r2SCAN predicts that HfGa2Al3 (P-4m2) has a wavelength (dip in reflectance) of 460 nm and a reflectance (dip in reflectance) of 55 %.
r2SCAN predicts that NaAg2BiO4 (P4/nmm) has a wavelength (dip in reflectance) of 550 nm and a reflectance (dip in reflectance) of 18 %.